1. V$_{4}$CuAgGa$_{2}$ (Pm, monoclinic): DFT-r2SCAN mean Cu–neighbor distance (14 nearest neighbors) 2.834 Å, mean Ag–neighbor distance (14 nearest neighbors) 2.869 Å